First-principles data

Task: estimate the HSE06 result for a pair made of a C-for-N substitution and an interstitial H atom in c-boron nitride (charge -1, spin 1/2, about Cs symmetry, nucleus: B with 1 C at 1.56 Å and 3 N at 1.58 to 1.59 Å, 2.16 Å from the atom with the most spin) (remark: this charge is never the stable one; in a test radical the isotropic part was over 25% off the all-electron value).
Answer: isotropic ¹¹B hyperfine coupling a 26.6 MHz and axial ¹¹B hyperfine coupling b (A∥ = a + 2b) 1.86 MHz

Q: What does r2SCAN+rVV10//rev-vdW-DF2 give for the surface reaction SiH₄_ads + Br_ads → SiH₃_ads + HBr_ads on Si-terminated Mo₅Si₃(110) (remark: the same calculation in rev-vdW-DF2 missed its lab check)?
A: The activation barrier from the separately adsorbed reactants is 1.98 eV.

Task: estimate the HSE06 + transition-state theory with a kT/h prefactor result for oxygen vacancy near the interface of (0001)-oriented Al₀.₂₅Ga₀.₇₅N with Al₂O₃ (2.7 Å into the amorphous Al2O3 from interface 1, the Ga face, (0001), of Al0.25Ga0.75N against Al2O3, total charge +2, reaction: H in the O vacancy + H on a nearby anion → the vacancy + H2) (remark: one path at one site in one model; the products have a lower arrangement; not checked against measurements).
Answer: log10 of the zero-point-corrected reverse rate per second (at 125 °C) 5.6 and log10 of the zero-point-corrected reverse rate per second (at 400 °C) 8.8

Q: What does LC-ωPBE-D3(BJ)/SMD//B3LYP-D4 give for the aqueous cleavage of the Si-P bond of Si(OH)3-PH2 (a cluster model of phosphorus-doped silicon) by water (3 further explicit waters, in pure water, associative path) (remark: this method missed its lab check; the change with temperature is unreliable)?
A: The log10 of the Eyring rate per bond in s⁻¹ (80 °C, in pure water) is -2.8 and the log10 of the Eyring rate per bond in s⁻¹ (160 °C, in pure water) is -1.7.

Q: What does RPBE give for Ti migration by the vacancy mechanism in Ta (Im-3m) (path: the lowest for long-range travel, on Ta's site, paired with a vacancy of Ta) (remark: a rival form or path lies close; the same calculation in PBEsol missed its lab check)?
A: The migration volume (positive if pressure raises the barrier) is -0.1 Å³, the slope of the migration barrier with tensile biaxial strain in the (110) plane (minimum over orientations) is -35 meV/%, the slope of the migration barrier with tensile biaxial strain in the (110) plane (maximum over orientations) is 39 meV/%, the slope of the migration barrier with tensile strain under uniaxial stress along [100] (minimum over orientations) is 0 meV/% and the slope of the migration barrier with tensile strain under uniaxial stress along [100] (maximum over orientations) is 1 meV/%.

Task: estimate the r2SCAN+rVV10 result for a short-circuited W(110)/ZrO₂(001)/W(110) capacitor with a polar Pca2_1 film (8 cation planes thick, bcc W strained to fit the film, abrupt single-domain model, polarization counted from cubic fluorite, with 1 O removed for each outermost cation at its top interface, polarized away from the top interface, planes counted from the interface that the polarization points away from) (remark: not checked against measurements).
Answer: mean cation Bader charge in cation plane 1 2.17 e, mean cation Bader charge in cation plane 2 2.67 e, mean cation Bader charge in cation plane 3 2.68 e, mean cation Bader charge in cation plane 4 2.68 e, mean cation Bader charge in cation plane 5 2.68 e and mean cation Bader charge in cation plane 6 2.68 e

Q: What does r2SCAN molecular dynamics give for one impact of a neutral 25 eV Ar atom on Si(111), with one H on each top Si atom, after 5.2 exchanges per nm² of H for Cl (incident along the normal, on a line that passes 1.16 Å from Cl 2.0 Å above the top and 1.16 Å from Si 0.1 Å below the top, slab at 0 K, depths below the host's highest atom, negative above it) (remark: one trajectory, not a mean)?
A: The kinetic energy of the slab (at 34.8 fs) is 8.84 eV, the kinetic energy of the slab (at 43.3 fs) is 10.26 eV, the kinetic energy of the slab (at 79.4 fs) is 7.46 eV, the kinetic energy of the slab (at 141 fs) is 10.03 eV, the kinetic energy of the slab (at 231.5 fs) is 5.93 eV and the kinetic energy of the slab (at 293.9 fs) is 6.20 eV.

Task: estimate the rev-vdW-DF2 result for the band of the C-C stretch of CH3 bonded to C (mixed with the rock of CH3 bonded to C; O-C stretch of CH bonded to two C and O; the lower in wavenumber of 2 such; one mode per cell) at the reacting site after the step AlMe2(OiPr) → AlMe(OiPr)* + Me* on bare Mo(110) (1.1 nm² cell) (remark: not checked against measurements; the product may have lower forms).
Answer: infrared intensity (per cell, field normal to the surface) 0.4 km/mol

Q: What does RPBE//rev-vdW-DF2 give for the reaction SiH2I2* → SiHI2* + H* on Si-terminated CoSi2(111) precovered with 3.6 CO per nm² (1.12 nm² cell)?
A: The reverse activation barrier from the separately adsorbed products is 1.00 eV and the energy of the transition state relative to the gas-phase reactant is 1.05 eV.

Q: What does r2SCAN give for an In atom (neighbours O at 2.11, 2.15, 2.15 and 2.27 Å; H at 1.83 Å; nearest metal Zn at 3.12 Å; 1.83 Å from the defect) at an O vacancy holding one H (charge +1; as H on metal; the missing O was bonded to 3 In; nearest metals In at 2.0 Å, In at 2.3 Å, In at 2.3 Å, Zn at 3.0 Å and In at 3.4 Å) in amorphous In-Zn mixed oxide with a molar In-to-Zn ratio of 5:1 (remark: not checked against measurements; a learned potential made the glass; without the cell's charged background, about 0.2 eV higher per unit of positive charge; with the core hole its sign may differ)?
A: The initial-state In 1s binding-energy shift (relative to its element's mean in the defect-free film) is 0.55 eV and the initial-state In 1s binding-energy shift (relative to the same atom without the defect) is 0.49 eV.

Task: estimate the rev-vdW-DF2 result for the reaction Ir(CH2CHCH2)(CO)3* → Ir(CH2CHCH)(CO)3* + H* on Ir(211) precovered with 2.2 CH2CHCH2 per nm² (1.82 nm² cell).
Answer: C-H distance in the transition state (breaking bond) 1.52 Å, magnitude of the transition state's imaginary frequency (rigid slab) 822 cm-1, net Bader charge on the adsorbate in the transition state -0.60 e and zero-point correction to the forward barrier -0.11 eV

Task: estimate the optB88-vdW on rev-vdW-DF2 geometries result for an ordered monolayer of the sulfonic acid C6H6O3S (R-SO3H → RSO3* + ½ H2, R = phenyl) on bare TiN(100) (3.2 molecules per nm², 2 per cell) (remark: not checked against measurements).
Answer: reaction energy per molecule (from the uncoated surface and the gas, negative if favourable) -3.33 eV

Q: What does r2SCAN give for an O atom (bonded to 3 Ga; to 4 Ga without the defect; 2.06 Å from the defect) at an O vacancy holding one H (charge -1; as H on metal; the missing O was bonded to 3 Ga; nearest metals Ga at 1.9 Å, Ga at 2.0 Å, Ga at 2.2 Å, Ga at 3.0 Å and Ga at 3.2 Å) in non-crystalline Ga₂O₃ (remark: not checked against measurements; a learned potential made the glass; metals trap two of the electrons; without the cell's charged background, about 0.2 eV higher per unit of positive charge; with the core hole its sign may differ)?
A: The initial-state O 1s binding-energy shift (relative to its element's mean in the defect-free film) is -0.58 eV and the initial-state O 1s binding-energy shift (relative to the same atom without the defect) is -0.22 eV.

Task: estimate the HSE06 on r2SCAN+rVV10 geometries result for Ti-doped 2H-MoSe₂ (P63/mmc) with 4.17% of Mo sites substituted (6.7×10²⁰ cm⁻³) (layered bulk crystal, periodic neutral dopants, pristine r2SCAN+rVV10 cell, no SOC) (remark: not checked against measurements; its carriers are neither clearly free nor bound).
Answer: theoretical gap between the doped cell's filled and empty bands (at the sampled k-points) 0.169 eV

Q: What does r2SCAN+rVV10 give for the reaction O-SiH2I* + N2O → O-SiHI(OH)* + N2 (oxidant's insertion; following O-H* + SiH2I2 → O-SiH2I* + HI; the grafted Si is bonded to one O of the surface) on α-cristobalite SiO₂(101) surface with 4.9 single silanol groups/nm² (1.63 nm² supercell)?
A: The highest occupied level of the slab (before the step, relative to vacuum) is -7.12 eV, the lowest unoccupied level of the slab (before the step, relative to vacuum) is -1.46 eV, the change in the cell's outward dipole (at the transition state, from the surface before the step) is 0.08 e Å and the Hirshfeld charge of the reacting Si atom (at the transition state) is 0.35 e.

Q: What does ωB97M-V/SMD//B3LYP-D4 with no outer waters give for the aqueous conversion of [Ti(C6H6O7)(OH)(H2O)2] (distorted octahedral, doublet, ligand bound by 1 alcohol OH and 2 carboxyl O, protonated at carboxyl O and coordinated alcohol O) to [Ti(C6H5O7)(H2O)4] (pentagonal bipyramidal, doublet, ligand bound by 1 alcohol O and 2 carboxyl O, protonated at carboxyl O) (balanced by liquid water; ligand, in any protonation state: citrate) (remark: not checked against measurements)?
A: The standard Gibbs energy change at 25 °C is 17.7 kJ/mol.

Task: estimate the LAK on r2SCAN geometries result for a Zn atom (bonded to 5 O at 1.86 to 2.26 Å) in amorphous Ga-Zn mixed oxide with a molar Ga-to-Zn ratio of 1:1 (undefected host, quenched structure no. 8) (remark: such values missed their lab check; a learned potential made the glass; the sign means little, as η is near 1).
Answer: quadrupole coupling C_Q of ⁶⁷Zn 25.5 MHz

Q: What does PBEsol give for rock salt AlN with Be on 4.17% of the cation sites and Zr on 4.17% of the cation sites (stress-free, one quasi-random Al44Be2Zr2N48 cell) (remark: the same calculation in HSE06 missed its lab check)?
A: The theoretical band gap (counting any defect levels) is 2.68 eV.

Task: estimate the r2SCAN on r2SCAN+rVV10 geometries result for the reaction Si-N + H2S → Si-SH + H-N of one molecule with one Si-N bond in amorphous SiOCN network in which 11% of the atoms are hydrogen (simulation cell Si₄₀O₄₀N₁₈C₁₀H₁₄) (cleavage of one typical 1.81 Å bond between the attacked Si (bonded to 2 O, 2 N) and N (bonded to 3 Si, at 106° and 127° to the cleaved bond)) (remark: the same calculation in r2SCAN+rVV10 missed its lab check on reaction energies; the glass is a bond-switching model).
Answer: reaction energy (from the free gas and the empty glass, negative if favourable) 1.63 eV

Q: What does r2SCAN on r2SCAN+rVV10 geometries give for a Cl atom (in AlClHO; bonded to Al) of the adsorbed product of the step O-AlMeCl* + H2O → O-AlCl(OH)* + CH4 (earlier: AlMe2Cl monomer binds at O-H and loses Me as CH4) on hydroxylated monoclinic HfO2(-111), with 2.3 terminal OH and 2.3 bridging OH per nm² (coverage 0.76 per nm²) (remark: the product may have lower forms)?
A: The Bader charge of Cl (ground state) is -0.82 e, the Bader charge of Cl (with the core hole, counting its charge) is 0.04 e and the adsorbate's gain of Bader electrons with the core hole (which overstates the charge transfer) is 0.13.

Task: estimate the PBEsol on r2SCAN+rVV10 geometries result for a shorted capacitor of polar (Pca21) HfO2 (001) between RhAl(110) electrodes (8 cation planes thick, CsCl-type RhAl strained to fit the film, abrupt single-domain model, polarization counted from cubic fluorite) (remark: not checked against measurements).
Answer: out-of-plane electric field in the film (negative if it opposes the polarization) 3.5 MV/cm

Q: What does r2SCAN-D4/SMD//B3LYP-D4 give for the oxidation of the Si–Ge bond in the SiGe cluster model Si(GeH₃)(OH)F-GeH₃ by HO₂⁻ in water (3 additional explicit waters, etchant concentration 1 mol L⁻¹, via a stepwise oxidation mechanism, not the lowest route located) (remark: this method missed its lab check; rough, as a constrained structure stands in for a saddle; ωB97M-V's barriers for Ge and SiGe are far above those from measured etch rates)?
A: The Gibbs energy barrier at 25 °C (largest rise from the reactants or any minimum reached first) is 42.5 kJ/mol.

Task: estimate the DD-PBE0 on HSE06 geometries result for Fe on Ga's site next to Sc on Ga's site in wurtzite GaN (P63mc) (charge 0, spin 5/2, about C1 symmetry, nucleus: Ga with 4 N at 1.93 to 1.96 Å, 3.21 Å from the atom with the most spin).
Answer: quadrupole coupling eQVzz/h of ⁶⁹Ga -4.28 MHz and net spin on the atom (in its Voronoi cell) 0.012 electrons

Task: estimate the ωB97M-V//r2SCAN+rVV10 result for the reaction Sr* + 2 F* + HNMe2(g) → Sr vacancy + SrF(NMe2)(g) + HF(g) at a top Sr atom (originally bonded to 7 F) on (111) surface of SrF₂ (1.29 nm² surface cell) (remark: r2SCAN+rVV10 missed its lab check on which materials etch).
Answer: overall reaction energy per atom removed 8.58 eV